Calculated properties

* Pb2HfZrO6 in P4mm, +0.8% biaxial strain in the (110) plane: r²SCAN volume per atom 14.5 Å3/atom
* CdHg<sub>2</sub>Te<sub>4</sub>Zn in Pmm2, -1.2% uniaxial strain along [001]: r²SCAN calculated band gap 0.38 eV
* CaZnBiF in P-6m2, at 6 GPa: PET-MAD-S 1.6 (machine-learned potential) volume per atom 27.3 Å3/atom
* Pt2Mo-type VNi2 in Immm: PBEsol N(E) within ~0.2 eV of E<sub>F</sub> 0.855 states/eV per atom, average v<sub>F</sub> 3.478 10⁵ m/s
* GaInSSe in P-3m1, +1.2% biaxial strain in the (0001) plane: PET-MAD-S 1.6+D3(BJ) (machine-learned potential) strain energy 2.305 meV atom⁻¹, average in-plane stress (σ<sub>xx</sub> + σ<sub>yy</sub>)/2 (tensile > 0) 1.188 GPa
* Ta<sub>7</sub>Ti in P2/m: r²SCAN mean distance d<sub>avg</sub> of the 8 nearest atoms from the Ta site 2.859 angstrom
* FeNaO<sub>2</sub> in C2/m: PBE unit cell dimension a 5.374 angstrom, b-axis length 3.025 angstrom, unit cell dimension c 5.666 angstrom, mass density 4.217 g/cm^3, average distance from each atom to its closest neighbor 2.136 angstrom, angle β between the conventional lattice vectors a and c 108.6 °; vs experimental value: FeNaO2 (phase not stated): density 4.05 g/cm³
* 2H-WTe2 in P63/mmc: rev-vdW-DF2 (remark: doubtful) mass density 9.540 g/cm^3; vs experimental value: WTe2 (Pmn21): density 9.4 g/cm³